DFT results

At the HSE06-D3(BJ)//r2SCAN+rVV10 level, the reaction O-AlMeCl* + OH → O-AlMe(OH)* + Cl (ligand's substitution by a radical; following O-H* + AlMe2Cl → O-AlMeCl* + CH4; the grafted Al is bonded to one O and one OH of the surface) on α-cristobalite SiO2(101) with 4.9 single silanols per nm² (1.63 nm² cell) (remark: not checked against measurements; no saddle was found) shows a ΔE‡_overall, largest rise from any state to a subsequent one, desorption step included of 0.42 eV. According to rev-vdW-DF2//r2SCAN+rVV10, the ligand transfer F* + HCl → Cl* + HF, which hands Cl to a top Al atom (originally bonded to 6 F) on α-AlF₃(01-12), six-coordinated site (cell area 1.92 nm²) (remark: r2SCAN+rVV10 missed its lab check on barriers; a higher saddle may lie on the way; a lower path may exist; a more strongly bound state lies off this path; the barrier may be largely the molecule's release from another site; the saddle may be that of another motion) has a max_(i<j) (E_j − E_i) along the reaction path, including desorption of 1.29 eV.